Simulation summary

1. GaN(101̄0) with 1 ML of NH₂ on Ga and 1 ML of H on N (1 ML = one per top-layer atom of that element), Br atom (no bond to the surface; accepting 5 H bonds from N) of reacted HBr (split into Br (with no bond to the surface) and H (on N)), coverage 1.01 per nm²: r2SCAN+rVV10 (remark: other products may be lower) minimum H···A hydrogen-bond distance with this atom as acceptor A and N as donor 2.24 Å, height relative to the topmost heavy atom of the surface before adsorption 1.2 Å
2. α-cristobalite SiO₂(101) surface with a single-silanol density of 4.9 nm⁻², reaction O-AlEt2* + O3 → O-AlEt(OOOEt)* (oxidant's insertion; following O-H* + AlEt3 → O-AlEt2* + C2H6; the grafted Al is bonded to one O and one OH of the surface), 1.63 nm² cell: transition-state theory on rev-vdW-DF2//r2SCAN+rVV10 (remark: not checked against measurements; a barrierless path may exist; a lower path may exist; a spin crossing wasn't calculated; an electron probably moves on adsorption; its electronic state is in doubt; one determinant describes ozone poorly; the surface has already gained unpaired spins) log10(k/s⁻¹) from the adsorbed state at 100 °C 9.4, log10(k/s⁻¹) from the adsorbed state at 200 °C 10.0, log10(k/s⁻¹) from the adsorbed state at 300 °C 10.4, log10(k/s⁻¹) from the adsorbed state at 400 °C 10.7